{"compound": "non-crystalline InGaZnO4", "system": "In atom (with a share of the trapped electrons; neighbours O at 2.11, 2.17 and 2.25 Å; nearest metal Zn at 2.56 Å; 3.93 Å from the defect) at interstitial H (charge -1; as a hydroxyl; nearest metals Ga at 2.3 Å, In at 2.4 Å, Ga at 2.4 Å, Ga at 2.6 Å and In at 3.0 Å)", "method": "r2SCAN ΔSCF", "remark": "not checked against measurements; a learned potential made the glass; metals trap two of the electrons, and in HSE06 such forms are almost never as stable as charge +1; includes a lasting rearrangement of the glass; without the cell's charged background, about 0.2 eV higher per unit of positive charge", "core-level In 3d binding-energy shift (relative to its element's mean in the defect-free film) [eV]": -0.40}